Calculated properties

LAK ΔSCF on r2SCAN geometries run on amorphous oxide of In and Zn in the atomic ratio 1:3, non-defective cell, melt-quench realization 6 (remark: such values missed their lab check; a learned potential made the glass) finished: change in the mean binding-energy difference O 1s less In 3d (relative to crystalline In2O3) = -0.12 eV, change in the mean binding-energy difference O 1s less Zn 2p (relative to crystalline ZnO) = -0.46 eV